Simulation summary

1. non-crystalline In–Ga–Zn oxide with [In]:[Ga]:[Zn] = 3:2:1, In atom (with a share of the trapped electrons; neighbours O at 2.17, 2.19, 2.26, 2.29 and 2.35 Å; nearest metal In at 2.95 Å; 2.68 Å from the defect) at interstitial H (charge -1; as a hydroxyl; nearest metals Ga at 2.4 Å, Ga at 2.5 Å, Zn at 2.5 Å, In at 2.7 Å and In at 2.7 Å): HSE06 on r2SCAN geometries (remark: such values missed their lab check, which had only other elements; a learned potential made the glass; it may ionize in a larger cell; metals trap two of the electrons, and in HSE06 such forms are almost never as stable as charge +1) ¹¹⁵In NQCC (C_Q) 145 MHz, electric-field-gradient (EFG) asymmetry η 0.12
2. Co atom inserted into amorphous ZrO2, defect charge +1, EF at mid-gap, mean over cells (lowest-energy site in each): PBEsol on r2SCAN geometries (remark: not checked against measurements; a learned potential made the glass) heat of solution relative to bulk Co 1.15 eV, solution energy (atomic Co reference) -4.67 eV
3. Ru(0001), with a quarter layer of O in hcp hollows (2×2), band of the skeletal bend at W bonded to five F and O (mixed with the Ru-F stretch of F bonded to Ru and W; one mode per cell) at the reacting site after the step WF6 → WF5* + F*, 1.0 nm² cell: rev-vdW-DF2 (remark: such values missed their lab check in r2SCAN+rVV10; the product may have lower forms) ω_harm 341 cm⁻¹
4. wurtzite ZnS with Mg on 4.17% of the cation sites, stress-free, one quasi-random Zn46Mg2S48 cell, uniform polarization reversal through the layered hexagonal structure: DFT-LDA Ps = ΔP/2 along the c axis 65.7 μC/cm²
5. non-crystalline In–Ga–Zn oxide with [In]:[Ga]:[Zn] = 2:1:3, O atom (bonded to 2 Ga and 1 Zn at 1.81 to 2.05 Å), pristine structure from quench run 5: HSE06 on r2SCAN geometries (remark: such values missed their lab check; a learned potential made the glass) ¹⁷O NMR quadrupolar coupling parameter C_Q 4.68 MHz
6. elementary step CH2N* → CH2* + N* on the Al/Cu-terminated θ-CuAl2(101) surface: RPBE//rev-vdW-DF2 activation energy from the adsorbed reactant 1.22 eV
7. hydroxylated bixbyite In2O3(111), with 3.4 bridging OH per nm², O atom (in HOZn; bonded to H and Zn; accepting an H bond from O) of the adsorbed product of the step O-ZnEt* + H2O → O-Zn(OH)* + C2H6 (earlier: ZnEt2 binds at O-H and loses Et as C2H6), coverage 0.56 per nm²: PBEsol ΔSCF on r2SCAN+rVV10 geometries (remark: its lab check passed, but had no case like this; the product may have lower forms) binding energy Eb of the oxygen 1s level with respect to the vacuum level of the surface without adsorbates (calibrated to one measured line) 536.26 eV, EB(O 1s) − EB(substrate O 1s) 2.20 eV
8. vacant arsenic site near the boundary between the HfO2 overlayer and gallium-terminated GaAs(001), site 4.7 Å inside GaAs from interface 1, where the upper (001) face of GaAs, terminated by cations, meets HfO2, with 4 Ga nearest neighbours: HSE06 hybrid DFT (remark: one site in one model; one charge is only metastable; this method missed its lab check) (+3/+1) charge transition level above the VBM of amorphous HfO2 1.97 eV, thermodynamic transition level (+3/+1), energy below the conduction band minimum of amorphous HfO2 3.58 eV, (+2/+1) charge transition level above the VBM of GaAs -0.35 eV, E_CBM(GaAs) − ε(+2/+1) 1.60 eV, (+2/+1) charge transition level above the VBM of amorphous HfO2 1.81 eV, thermodynamic transition level (+2/+1), energy below the conduction band minimum of amorphous HfO2 3.74 eV
9. CH2C(C)NCCHN(ads) → CHC(C)NCCHN(ads) + H(ads) on CoSi2(110) with mixed Co/Si termination: harmonic transition-state theory on optB88-vdW//rev-vdW-DF2 (remark: the same calculation in rev-vdW-DF2 missed its lab check on barriers) log10(kf/s⁻¹) at 200 °C 7.7, log10(kf/s⁻¹) at 300 °C 8.6, log10(kf/s⁻¹) at 400 °C 9.3, base-10 logarithm of the per-site reverse rate constant in s⁻¹ at 300 °C and unit coverages 9.8
10. 4H-SiC (P63mc), F on C's site next to Ti on Si's site, 4H polytype, charge 0, spin 1/2, on the hexagonal site of Si and the quasi-cubic site of C, about Cs symmetry, nucleus: Ti with 3 C at 1.99 to 2.08 Å and 1 F at 2.02 Å, part of the defect and with the most spin: r2SCAN on HSE06 geometries (remark: transition-metal guests' couplings missed their lab check; much of the isotropic part may be the PAW potential's error; the orbital term is left out, and may be large; in a test radical the isotropic part was over 25% off the all-electron value) ⁴⁷Ti isotropic hyperfine coupling constant -0.93 MHz
11. wurtzite AlN (P63mc), P_Al center, total magnetic moment 1 μB for q = +1 and 0 μB for q = 0, metastable configuration at q = +1: DD-r2SCAN (remark: one charge is never the lowest (negative U); such values missed their lab check) vertical photoluminescence energy for electron capture at charge +1 1.07 eV, E_opt (vertical), electron photoionization to the conduction band from charge 0 4.41 eV, vertical emission energy for radiative capture of a hole by the defect in charge state 0 2.24 eV, vertical photoionization energy for hole emission from charge state +1 5.58 eV
12. AlH(CH3)2(ads) → Al(CH3)2(ads) + H(ads) on Al3Ta(110) (Al termination, I precoverage 5.7 nm⁻²), lateral cell area: 1.4 nm²: harmonic transition-state theory on optB88-vdW//rev-vdW-DF2 (remark: the same calculation in rev-vdW-DF2 missed its lab check on clean surfaces' barriers; any barrier to entering the layer is left out) log10(sr) at 300 °C, with sr the reactive sticking coefficient without blocking by the layer 0.0